Task: estimate the DFT-PBE result for xenotime YPO4 (space group I41/amd) (remark: the highest polar mode's).
Answer: transverse optical phonon frequency at the Γ point 1010 cm^-1

Q: What does rVV10 give for Mg2Si (space group Fm-3m)?
A: The transverse optical phonon frequency at the Γ point is 266 cm^-1.
Experimentally, it has a zone-centre TO phonon of 278 cm⁻¹ (infrared absorption maximum).

Task: estimate the r2SCANh result for zinc-blende GaN (space group F-43m, cubic).
Answer: transverse optical phonon frequency at the Γ point 555 cm^-1
In experiments on it, the zone-centre TO phonon is 558 cm⁻¹ (zincblende, 300 K, Raman scattering).

Task: estimate the r2SCAN+rVV10 result for Ca12Al14O33 (space group I-4, tetragonal) (remark: the highest polar mode's).
Answer: transverse optical phonon frequency at the Γ point 939 cm^-1

Q: What does AM05 give for rock-salt CrN (remark: the mean of the levels into which its lower symmetry splits it)?
A: The transverse optical phonon frequency at the Γ point is 200 cm^-1.

Task: estimate the r2SCAN+D4 result for delafossite CuInO2 (space group R-3m, rhombohedral) (remark: the highest polar mode's).
Answer: transverse optical phonon frequency at the Γ point 623 cm^-1

Q: What does revPBE give for InAs?
A: The transverse optical phonon frequency at the Γ point is 194 cm^-1.
Measurements on it find a zone-centre TO phonon of 217 cm⁻¹ (300 K).

Q: What does AM05 give for YbTe (space group Fm-3m, cubic)?
A: The transverse optical phonon frequency at the Γ point is 123 cm^-1.
In the lab, YbTe (Fm-3m) shows a zone-centre TO phonon of 98 cm⁻¹ (IR).